DFT results

Q: What does r2SCAN give for monoclinic Ca<sub>8</sub>P<sub>2</sub>N<sub>3</sub> (space group C2/m, No. 12)?
A: The EFG tensor eigenvalue V<sub>zz</sub> for P is -2.71 ×10²¹ V/m² and the (V<sub>xx</sub> − V<sub>yy</sub>)/V<sub>zz</sub> at the P site is 0.32.

Q: What does r2SCAN+U give for monoclinic Ca<sub>3</sub>Ni<sub>2</sub>Si<sub>4</sub>O<sub>14</sub> (space group C2/c, No. 15)?
A: The band-gap shift per unit pressure is 36.7 meV/GPa, the calculated V(dE_g/dV) is -3.86 eV, the calculated a<sub>V</sub> (lowest direct gap) is -4.16 eV, the logarithmic volume derivative of the magnetic moment is 0.56 and the K is 105 GPa.

Task: estimate the r2SCAN result for filled skutterudite SrRu<sub>4</sub>As<sub>12</sub>.
Answer: Re(ε) at 633 nm 20 and Im(ε) at 633 nm 5.5

Q: What does r2SCAN give for orthorhombic Hf<sub>4</sub>O (space group Cmce, No. 64)?
A: The unscreened plasma energy of the conduction electrons is 3.20 eV, the lowest principal unscreened plasma frequency is 2.40 eV, the lowest plasmon energy is 15.43 eV, the solar absorptance α<sub>s</sub> (opaque) is 46 %, the T<sub>vis</sub> of a 10 nm film is 21 % and the energy width ΔE of the hyperbolic window is 0.00 eV.

Q: What does r2SCAN+rVV10 give for triclinic RbAgNb<sub>4</sub>P<sub>2</sub>S<sub>20</sub> (space group P1, No. 1)?
A: The EFG tensor eigenvalue V<sub>zz</sub> for Rb is -2.49 ×10²¹ V/m², the (V<sub>xx</sub> − V<sub>yy</sub>)/V<sub>zz</sub> at the Rb site is 0.22, the magnitude of e²qQ/h at the Rb site is 8.05 MHz, the highest nuclear quadrupole resonance frequency of rubidium is 4.06 MHz, the EFG tensor eigenvalue V<sub>zz</sub> for Ag is -16.8 ×10²¹ V/m² and the (V<sub>xx</sub> − V<sub>yy</sub>)/V<sub>zz</sub> at the Ag site is 0.45.

Q: What does r2SCAN give for monoclinic Mn<sub>2</sub>Pd<sub>8</sub>Al (space group C2/m, No. 12)?
A: The average volume per atom is 15 Å³/atom.

Task: estimate the HSE06 result for tetragonal Tl<sub>2</sub>SnIBrCl<sub>2</sub> (space group I4mm, No. 107).
Answer: calculated direct band gap 1.84 eV, calculated band-gap energy (incl. SOC) 1.61 eV and calculated minimum direct band gap with spin-orbit coupling 1.61 eV

Q: What does r2SCAN give for orthorhombic CaYCuSe<sub>2</sub>S (space group Cmcm, No. 63)?
A: The EFG tensor eigenvalue V<sub>zz</sub> for Cu is 0.24 ×10²¹ V/m², the (V<sub>xx</sub> − V<sub>yy</sub>)/V<sub>zz</sub> at the Cu site is 0.20, the magnitude of e²qQ/h at the Cu site is 1.27 MHz, the highest nuclear quadrupole resonance frequency of copper is 0.639 MHz, the EFG tensor eigenvalue V<sub>zz</sub> for Se is 8.90 ×10²¹ V/m² and the (V<sub>xx</sub> − V<sub>yy</sub>)/V<sub>zz</sub> at the Se site is 0.24.

Task: estimate the r2SCAN + SOC result for monoclinic Ag<sub>2</sub>HgSiTe<sub>3</sub>Se (space group Cm, No. 8).
Answer: spin splitting of the valence band 7 meV, valence-band spin-splitting coefficient α 0.43 eV Å, conduction-band spin splitting 18 meV and linear spin-splitting coefficient of the conduction band 1.0 eV Å

Q: What does r2SCAN give for orthorhombic Sc<sub>4</sub>Rh<sub>3</sub>Ge (space group Pmmm, No. 47)?
A: The density of electronic states at ε<sub>F</sub> is 0.39 per eV per atom.

Task: estimate the r2SCAN result for orthorhombic Pr<sub>3</sub>ReO<sub>7</sub> (space group Cmcm, No. 63).
Answer: hole effective mass along [001] 1.7 m_e, a-axis hole mass m<sub>h</sub>,a 7.1 m_e and hole effective mass along [010] 11 m_e

Task: estimate the r2SCAN+rVV10 result for rhombohedral CaYTeSe (space group R3m, No. 160).
Answer: spectral position of the reflectivity minimum 610 nm and reflectivity at the dip 10 %